First-principles data

At the PBEsol+DMFT level, tetragonal PtCo4Ru2GeSi4 in I4mm shows a largest long-lived d-shell local moment in the paramagnetic state of 0.357 μ_B, a maximum equal-time d-shell moment of 1.431 μ_B and a m*/m_band of 1.446. According to PBEsol+DMFT, trigonal Al5Ni in P-3m1 has a largest long-lived d-shell local moment in the paramagnetic state of 0.041 μ_B, a maximum equal-time d-shell moment of 0.959 μ_B and a m*/m_band of 1.064. According to PBEsol+DMFT, BaCo6As2 in P4/mmm has a largest long-lived d-shell local moment in the paramagnetic state of 1.097 μ_B, a maximum equal-time d-shell moment of 1.661 μ_B and a m*/m_band of 2.415. At the PBEsol+DMFT level, CoPtNi4 in Pm shows a largest long-lived d-shell local moment in the paramagnetic state of 1.276 μ_B, a maximum equal-time d-shell moment of 1.766 μ_B and a m*/m_band of 2.528. According to PBEsol+DMFT, tetragonal PtRh2Zr3 in P4/mmm has a largest long-lived d-shell local moment in the paramagnetic state of 0.074 μ_B, a maximum equal-time d-shell moment of 1.231 μ_B and a m*/m_band of 1.041. At the PBEsol+DMFT level, tetragonal Ag2Ir4MoTi in P-4m2 shows a largest long-lived d-shell local moment in the paramagnetic state of 0.216 μ_B, a maximum equal-time d-shell moment of 1.789 μ_B and a m*/m_band of 1.079. At the PBEsol+DMFT level, Zr3NbAl2C2 in P-3m1 shows a largest long-lived d-shell local moment in the paramagnetic state of 0.081 μ_B, a maximum equal-time d-shell moment of 1.700 μ_B and a m*/m_band of 1.021. According to PBEsol+DMFT, tetragonal NiIrScGe2 in I-4m2 has a largest long-lived d-shell local moment in the paramagnetic state of 0.118 μ_B, a maximum equal-time d-shell moment of 0.998 μ_B and a m*/m_band of 1.129. At the PBEsol+DMFT level, trigonal CoPt5Mn2 in P3m1 (+3% (0001) biaxial strain, out-of-plane dimension fixed) shows a largest long-lived d-shell local moment in the paramagnetic state of 3.885 μ_B and a maximum equal-time d-shell moment of 3.995 μ_B. At the PBEsol+DMFT level, Fe2PdMn6 in C2/m (-0.8% biaxial strain in the (001) plane) (remark: not the ground state) shows a largest long-lived d-shell local moment in the paramagnetic state of 1.683 μ_B, a maximum equal-time d-shell moment of 2.593 μ_B and a m*/m_band of 2.469. According to PBEsol+DMFT, rhombohedral AlTi2ScO6 in R3 has a largest long-lived d-shell local moment in the paramagnetic state of 0.886 μ_B and a maximum equal-time d-shell moment of 1.333 μ_B. At the PBEsol+DMFT level, VPtS3Se in Pm (on the lattice of SnPtS3Se) shows a largest long-lived d-shell local moment in the paramagnetic state of 1.213 μ_B, a maximum equal-time d-shell moment of 2.022 μ_B and a m*/m_band of 2.209.